Computed values

- lakargiite (CaZrO₃), (0 0 1) surface, 5.6 Å thick: HSE03 (remark: doubtful: it includes the strain energy of another functional's geometry) surface energy per unit area 1.17 J/m2
- La4CoBi2 in I4/mmm, (100) surface, 12.4 Å film: hybrid DFT (HSE06) (remark: doubtful: it includes the strain energy of another functional's geometry) surface energy per unit area 0.71 J/m2
- MgCuInTe₃(0 1 0) slab in Cm, monoclinic, 6.6 Å thick: DFT-LDA (remark: doubtful: it includes the strain energy of another functional's geometry) surface energy per unit area 0.45 J/m2
- HfGe₂(0001) slab in P6₂22, hexagonal, 16.3 Å thick: DFT (PBEsol) surface energy per unit area 1.76 J/m2
- LaAgZn₂(1 1 0) slab in Fm3̄m, cubic, 9.7 Å thick: HISS (remark: doubtful: it includes the strain energy of another functional's geometry) surface energy per unit area 0.91 J/m2
- RuCoCu₂(1 1 0) slab in P4/mmm, tetragonal, 7.1 Å thick: DFT (PBEsol) surface energy per unit area 2.34 J/m2
- NbCu₂Zn₃(1 1 0) slab in P4/mmm, tetragonal, 4.0 Å thick: MACE-MPA-0 (machine-learned potential) surface energy per unit area 1.30 J/m2
- CrIrCo₂(0 0 1) slab in Cmcm, orthorhombic, 8.0 Å thick: DFT (r2SCAN) (remark: doubtful) surface energy per unit area 2.78 J/m2
- BaTiH4 in R-3m, (11-20) surface, 6.9 Å film: DFT (PBEsol) surface energy per unit area 0.03 J/m2
- SrMgZn₂F₈(0 1 0) slab in Cmmm, orthorhombic, 7.0 Å thick: DFT (PBEsol) surface energy per unit area 0.37 J/m2
- Nb₂Cu₃Al(101̄0) slab in P6₃/mmc, hexagonal, 4.3 Å thick: DFT (r2SCAN) surface energy per unit area 2.16 J/m2
- Cd₄ZnS₃Se₂(0 1 0) slab in Cm, monoclinic, 8.2 Å thick: DFT (r2SCAN) surface energy per unit area 0.39 J/m2
- CoSn₄(0 0 1) slab in I4₁/acd, tetragonal, 11.5 Å thick: r2SCAN+rVV10 surface energy per unit area 0.78 J/m2
- CaAg2S2 in P-3m1, (11-20) surface, 6.2 Å film: LDA+SOC surface energy per unit area 0.82 J/m2
- La₂Zn₆Ge₃(101̄0) slab in P6̄2m, hexagonal, 6.6 Å thick: DFT-LDA (remark: doubtful: it includes the strain energy of another functional's geometry) surface energy per unit area 1.15 J/m2
- CoPt₂Ni₃(112̄0) slab in P3m1, trigonal, 5.3 Å thick: EAM (force field) surface energy per unit area 2.41 J/m2